First-principles data

r2SCAN-D4/SMD//B3LYP-D4 with 12 explicit outer waters run on ligand substitution in water ([Cu(C2H8N2)(H2O)]⁺ + C2H8N2 ⇄ [Cu(C2H8N2)2]⁺ + H2O), ligand, in any protonation state: ethylenediamine (remark: the same calculation in ωB97M-V/SMD missed its lab check; the method's mean absolute error on like measurements is 1.9 log units; a structure keeps a stray imaginary mode) finished: common logarithm of the equilibrium binding constant at 25 °C = 7.7
ωB97M-V/C-PCM//B3LYP-D4 with no outer waters run on aqueous-phase ligand exchange [In(C6H4O2)(H2O)4]⁺ + C6H4O2²⁻ → [In(C6H4O2)2(H2O)2]⁻ + 2 H2O, ligand, in any protonation state: catecholate (remark: the same calculation in ωB97M-V/SMD missed its lab check) finished: common logarithm of the equilibrium binding constant at 25 °C = 42.4
ωB97M-V/SMD//B3LYP-D4 with 12 explicit outer waters run on binding of Cl⁻ to [CdCl2(H2O)4] in water to give [CdCl3(H2O)3]⁻ and H2O (remark: this method missed its lab check; the method's mean absolute error on like measurements is 1.8 log units) finished: common logarithm of the equilibrium binding constant at 25 °C = 1.3, standard Gibbs free energy of reaction at 25 °C = -7.3 kJ mol⁻¹
r2SCAN-D4/SMD//B3LYP-D4 with no outer waters run on the aqueous equilibrium [Pt(NH3)3(H2O)]²⁺ + NH3 ⇌ [Pt(NH3)4]²⁺ + H2O (remark: the same calculation in ωB97M-V/SMD missed its lab check; the method's mean absolute error on like measurements is 8.8 log units) finished: common logarithm of the equilibrium binding constant at 25 °C = 12.1
ωB97M-V/SMD//B3LYP-D4 with 12 explicit outer waters run on aqueous equilibrium [Zr(H2O)8]⁴⁺ + Cl⁻ ⇌ [ZrCl(H2O)7]³⁺ + H2O (remark: this method missed its lab check; the method's mean absolute error on like measurements is 1.8 log units) finished: common logarithm of the equilibrium binding constant at 25 °C = 0.7, standard Gibbs free energy of reaction at 25 °C = -3.9 kJ mol⁻¹
ωB97M-V/C-PCM//B3LYP-D4 with no outer waters run on binding of F⁻ to [WF6(H2O)] in water to give [WF7]⁻ and H2O (remark: the same calculation in ωB97M-V/SMD missed its lab check) finished: common logarithm of the equilibrium binding constant at 25 °C = 26.0
r2SCAN-D4/SMD//B3LYP-D4 with no outer waters run on inner-sphere complex formation in water ([V(H2O)6]³⁺ + Cl⁻ ⇌ [VCl(H2O)5]²⁺ + H2O) (remark: the same calculation in ωB97M-V/SMD missed its lab check; the method's mean absolute error on like measurements is 8.8 log units) finished: common logarithm of the equilibrium binding constant at 25 °C = 12.7
r2SCAN-D4/SMD//B3LYP-D4 with no outer waters run on ligand substitution [Fe(H2O)6]²⁺ + C2H3O2⁻ ⇄ [Fe(C2H3O2)(H2O)5]⁺ + H2O in aqueous medium, ligand, in any protonation state: acetate (remark: the same calculation in ωB97M-V/SMD missed its lab check; the method's mean absolute error on like measurements is 8.8 log units) finished: common logarithm of the equilibrium binding constant at 25 °C = 8.2
ωB97M-V/C-PCM//B3LYP-D4 with no outer waters run on F⁻ coordination to aqueous [InF4(H2O)2]⁻ that releases H2O and forms [InF5(H2O)]²⁻ (remark: the same calculation in ωB97M-V/SMD missed its lab check) finished: common logarithm of the equilibrium binding constant at 25 °C = 10.7
ωB97M-V/C-PCM//B3LYP-D4 with no outer waters run on the aqueous equilibrium [Ca(H2O)9]²⁺ + C2H3O2⁻ ⇌ [Ca(C2H3O2)(H2O)6]⁺ + 3 H2O, ligand, in any protonation state: acetate (remark: the same calculation in ωB97M-V/SMD missed its lab check) finished: common logarithm of the equilibrium binding constant at 25 °C = 9.6
DLPNO-CCSD(T)/CBS//B3LYP-D4 plus ωB97M-V/SMD solvation with no outer waters run on BiF2(H2O)5+ + F- = BiF3(H2O)2 + 3 H2O (aqueous) (remark: the same calculation in ωB97M-V/SMD missed its lab check; the method's mean absolute error on like measurements is 9.5 log units) finished: common logarithm of the equilibrium binding constant at 25 °C = 22.2
LC-ωPBE-D3(BJ)/SMD//B3LYP-D4 with no outer waters run on aqueous equilibrium [Ti(H2O)7]⁴⁺ + Cl⁻ ⇌ [TiCl(H2O)5]³⁺ + 2 H2O (remark: the same calculation in ωB97M-V/SMD missed its lab check; the method's mean absolute error on like measurements is 8.8 log units) finished: common logarithm of the equilibrium binding constant at 25 °C = 17.4
r2SCAN-D4/SMD//B3LYP-D4 with no outer waters run on the aqueous equilibrium [Sc(HO2)(H2O)5]²⁺ + HO2⁻ ⇌ [Sc(HO2)2(H2O)4]⁺ + H2O, ligand, in any protonation state: peroxide (remark: the same calculation in ωB97M-V/SMD missed its lab check; the method's mean absolute error on like measurements is 8.8 log units) finished: common logarithm of the equilibrium binding constant at 25 °C = 17.0
LC-ωPBE-D3(BJ)/SMD//B3LYP-D4 with no outer waters run on aqueous complexation reaction [Cu(C3H4N2)(H2O)5]2+ + C3H4N2 = [Cu(C3H4N2)2(H2O)4]2+ + H2O, ligand, in any protonation state: pyrazole (remark: the same calculation in ωB97M-V/SMD missed its lab check; the method's mean absolute error on like measurements is 8.8 log units) finished: common logarithm of the equilibrium binding constant at 25 °C = 5.0
PBE0-D3(BJ)/SMD//B3LYP-D4 with no outer waters run on the aqueous equilibrium [Bi(NH3)5(H2O)2]³⁺ + NH3 ⇌ [Bi(NH3)6(H2O)]³⁺ + H2O (remark: the same calculation in ωB97M-V/SMD missed its lab check; the method's mean absolute error on like measurements is 8.8 log units) finished: common logarithm of the equilibrium binding constant at 25 °C = 1.9
ωB97M-V/SMD//B3LYP-D4 with 12 explicit outer waters run on conversion of aqueous [Cu(H2O)6]²⁺ to [Cu(CHN4)(H2O)4]⁺ with uptake of one CHN4⁻ and loss of 2 H2O, ligand, in any protonation state: tetrazolate (remark: this method missed its lab check; the method's mean absolute error on like measurements is 1.8 log units) finished: common logarithm of the equilibrium binding constant at 25 °C = 4.1, standard Gibbs free energy of reaction at 25 °C = -23.5 kJ mol⁻¹